Computed values

KBaTiNbO6 [Pm] was studied in r2SCAN, where its E_f equals -3.09 eV atom⁻¹.
Within r2SCAN, ordered Hf0.875Ti0.125O2 [P-4m2] is found to have an E_f of -3.69 eV atom⁻¹.
Within r2SCAN0, CsAlO2 [Fd-3m] is found to have an E_f of -2.81 eV atom⁻¹.
Within r2SCANh, chalcopyrite silver gallium sulfide is found to have an E_f of -0.67 eV atom⁻¹. In the lab, it shows a formation enthalpy of -302.8 kJ/mol, or -0.7846 eV/atom (298 K, EMF).
beta-molybdenum digermanide was studied in r2SCAN, where its E_f equals -0.10 eV atom⁻¹.
wurtz-stannite Cu2CdSiS4 was studied in r2SCAN, where its E_f equals -0.64 eV atom⁻¹.
ThB2C [Cmmm] was studied in r2SCAN+rVV10, where its E_f equals -0.53 eV atom⁻¹.
MgGe2O5 [Pmma] was studied in HSE06, where its E_f equals -2.00 eV atom⁻¹.
Within r2SCAN, LiTa8W4N16 [P4/mmm] is found to have an E_f of -0.96 eV atom⁻¹.
WOsB2 [P-6m2] was studied in r2SCAN, where its E_f equals -0.18 eV atom⁻¹.
Within r2SCAN, SrPtSb [P-6m2] is found to have an E_f of -1.08 eV atom⁻¹.
Within vdW-DF-cx, Ca8GeSb [P4mm] is found to have an E_f of -0.41 eV atom⁻¹.
Mg4RhAu6Ga6 [Im-3m] was studied in PBEsol, where its E_f equals -0.45 eV atom⁻¹.
Within r2SCAN, SnMo2O8 [P213] is found to have an E_f of -1.98 eV atom⁻¹.
Ba2Sr4Er3Nb3O18 [P-3] (spin-unpolarized) was studied in r2SCAN+rVV10, where its E_f equals -3.48 eV atom⁻¹.
Within r2SCAN, Hf4Zr2Mo2ON [I4/mmm] is found to have an E_f of -1.01 eV atom⁻¹.